First-principles data

| formula | symmetry | case | method | remark | result |
|---|---|---|---|---|---|
| surface reaction chd(ads) → cyclo[CH2CHCHCHCHCH](ads) + H(ads) on Mo(110) | - | chd: 1,3-cyclohexadiene | RPBE//rev-vdW-DF2 | - | reaction barrier measured from the adsorbed reactant 0.29 eV; saddle-point energy with respect to the gaseous reactant -0.71 eV |
| Si dangling bond backed by two C and one N near the nitrided SiO2/4H-SiC(11-20) interface | - | 0.6 Å into the 4H-SiC from interface 2, total charge +1, reaction: Si-H + H on an anion → bare Si + H2 | HSE | one path at one site in one model; this method missed its lab check | activation energy of the reverse reaction 0.36 eV |
| a-SiO2 (4.1 OH/nm²) | - | band of the umbrella of CH3 bonded to N (2 modes per cell) at the reacting site after the step O-H* + SiMe3(NMe2) → O-SiMe2(NMe2)* + CH4, 1.5 nm² surface cell | GGA-PBEsol | not checked against measurements; one small patch, and a learned potential made the glass; the product may have lower forms; rough, from few k-points | absolute IR intensity A per cell (E ∥ surface, both directions summed) 13 km/mol |
| β-Si3N4(0001) slab terminated by 6.0 NH2 and 6.0 NH per square nanometer of surface | - | Hf atom (in C6H19HfN4; bonded to 3 N, and to 2 N of the surface) of the adsorbed product of the step N-Hf(NEtMe)3* + N2H4 → N-Hf(NEtMe)2(NHNH2)* + HNEtMe (earlier: Hf(NEtMe)4 binds at N-H and loses NEtMe as HNEtMe), adsorbed at an areal density of 0.67/nm² | r2SCAN ΔSCF on r2SCAN+rVV10 geometries | not checked against measurements; the product may have lower forms; less sure for a transition metal in a compound | Hf 4f7/2 core-level shift with respect to Hf bound to 4 N in gas-phase TEMAH -0.96 eV; initial-state part of the Hf 4f7/2 shift (relative to Hf bonded to 4 N in gaseous Hf(NEtMe)4) -0.16 eV; final-state (screening) part of the Hf 4f7/2 shift (relative to Hf bonded to 4 N in gaseous Hf(NEtMe)4) -0.80 eV |
| amorphous In2O3 | - | In atom (bonded to 6 O at 2.04 to 2.34 Å), defect-free, quenched sample 3 | HSE06 on r2SCAN geometries | such values missed their lab check, which had only other elements; a learned potential made the glass | ¹¹⁵In nuclear quadrupole coupling constant (C_Q) -250 MHz |
| non-crystalline InGaZnO4 formed by cooling at 270 kelvin per picosecond | - | O atom (bonded to 2 In, 1 Ga and 1 Zn; 2.82 Å from the defect) at interstitial H (charge -1; as H on metal; nearest metals Zn at 1.6 Å, In at 2.1 Å, Ga at 2.3 Å, Ga at 2.9 Å and Ga at 3.0 Å) | r²SCAN | such values missed their lab check; a learned potential made the glass; usually not the lowest form at this charge | ¹⁷O quadrupolar coupling constant C_Q 2.55 MHz; asymmetry parameter of the nuclear quadrupole interaction 0.84 |
| aqueous [In(C7H5O2)(H2O)5]²⁺ | - | octahedral, singlet, ligand bound by 1 carboxyl O; ligand, in any protonation state: benzoate | ωB97M-V/SMD//B3LYP-D4 with no outer waters | - | HOMO energy -9.600 eV; LUMO energy level (E_LUMO, potentially a diffuse state) -0.053 eV; solvation free energy (continuum model) -966.8 kJ mol⁻¹; dipole moment about the center of mass 24.36 D |
| HfZrO4 (HZO) | No. 65 | tungsten substituting for hafnium (WHf), chemical potentials referenced to the elemental phases | r2SCAN with HSE06 band edges | not checked against measurements | formation energy ΔEf with the Fermi level at the center of the bandgap 4.58 eV; q minimizing the formation energy E_f(q) at EF = Eg/2 above the VBM 2 e |
| fluorine adatom on a free-standing trigonal-prismatic (2H) WS2 monolayer | - | - | r2SCAN+rVV10 | such values missed their lab check | (+/0) donor level above the valence band 0.39 eV; (+/0) donor level below the conduction band 1.59 eV; ε(+1/0) vs. vacuum -5.57 eV; (0/−) acceptor level above the valence band 1.05 eV; (0/−) acceptor level below the conduction band 0.92 eV; ε(0/-1) vs. vacuum -4.90 eV |
| Ir_6/NiAl(110) (clean surface) | - | lowest-energy isomer identified, without surface reaction | RPBE | the same calculation in r2SCAN+rVV10 missed its lab check; a larger cell may hold a lower, longer shape; rests on an intact structure that is metastable against reacting with the surface | −E_form per atom of the adsorbed cluster, relative to isolated adatoms (positive = stable) 0.63 eV; energy required to detach a single atom from the cluster onto the bare surface as an isolated adatom 1.18 eV; excess energy per atom relative to the bulk metal 0.95 eV; binding energy per atom relative to free atoms (positive = bound) 5.58 eV; E_frag (4 + 2 atoms, fragments adsorbed) 1.49 eV; E_frag (3 + 3 atoms, fragments adsorbed) 1.16 eV |
| clean Si(100)-p(2×2) with asymmetric dimers | - | etch step SF4(g) → F (on 1 Si) + SF3 (on 1 Si) (SF4 breaking its S-F bond), cell area 1.18 nm² | r2SCAN+rVV10 | not checked against measurements | adsorption energy of the pre-reaction complex (negative if exothermic) -0.70 eV; ΔE_rxn from isolated reactants to product -4.06 eV |
| bare Ru(0001) slab | - | reaction Ru(EtCp)2 → C14H17Ru* + H* (by C-H scission; Ru(EtCp)2 = bis(ethylcyclopentadienyl)ruthenium) at a full inhibitor layer of iodoethane (bound by EtI → C2H4* + I* + ½ H2; 2.5 per nm²), less one molecule per cell,, 1.57 nm² periodic slab, gas held at 10 Pa | transition-state theory on r2SCAN+rVV10 | not checked against measurements; assumes that the H is carried off; with estimated vibrations | log10(net TOF / s⁻¹) at 150 °C, without competing reactions 4.2; log10(net TOF / s⁻¹) at 250 °C, without competing reactions 4.1; log10(net TOF / s⁻¹) at 350 °C, without competing reactions 4.1 |
| AlMe2(OiPr) adsorbed on fluorinated monoclinic HfO2(001), with 7.6 bridging F per nm² | - | intact molecule, surface coverage 0.95 nm^-2 | r2SCAN+rVV10 | one of several forms of this termination; the surface is metastable, as it has a lower form | shortest adsorbate–surface O–Hf distance 2.11 Å; shortest adsorbate–surface Al–O distance 1.87 Å; largest-magnitude change in Al-O bond length on adsorption (signed) 0.165 Å; largest-magnitude change in C-O bond length on adsorption (signed) 0.044 Å; largest-magnitude change in Al-C bond length on adsorption (signed) 0.017 Å |
| bare (100) face of TiN | - | reaction [C6H4N3]* + Ru(tmm)(CO)3 → [C6H4N3]Ru(tmm)(CO)2* + CO (Ru(tmm)(CO)3 = tricarbonyl(trimethylenemethane)ruthenium) at a full inhibitor layer of benzotriazole (bound by benzotriazole → C6H4N3* + ½ H2; 5.0 per nm²), 1.78 nm² periodic slab, gas held at 10 Pa | transition-state theory on rev-vdW-DF2//r2SCAN+rVV10 | not checked against measurements; from a constrained structure, not a true saddle; other bonds change too; the final products' energy is unknown; with estimated vibrations | log10(net TOF / s⁻¹) at 150 °C, without competing reactions -73.2; log10(net TOF / s⁻¹) at 250 °C, without competing reactions -59.6; log10(net TOF / s⁻¹) at 350 °C, without competing reactions -50.4 |
| heavily hydrogen-doped ZnO (P63mc, 6.25% of the oxygen replaced, 2.6×10²¹ dopant atoms/cm³) | - | non-SOC calculation, ordered array of charge-neutral dopants, undoped r2SCAN cell parameters, dopant point group 3m | HSE06 on r2SCAN geometries | this method missed its lab check; another form is close in energy, and other methods may prefer it | conductivity effective mass along c (pristine host, rigid-band model, same electron density) 0.538 m0; m*_opt ⊥ c (undoped host, rigid bands, same n) 0.557 m0 |
| reaction Co(acac)3(g) + 2 SiH3Cl(g) → CoSi2(s) + 2 CH3CCH(g) + 3 CH2CO(g) + 3 CO(g) + 11/2 H2(g) + 2 HCl(g) | - | acac: acetylacetonate | ωB97M(2) with measured sublimation enthalpies and rev-vdW-DF2's formation energy of the solid | the same calculation in ωB97M-V missed its lab check | reaction enthalpy at 298 K 11.38 eV |